First-principles data

wurtzite InN (P63mc)
functional: revTPSS
remark: doubtful: it includes the strain energy of another functional's geometry
relative energy vs. the R3m polymorph: -7.62 meV atom⁻¹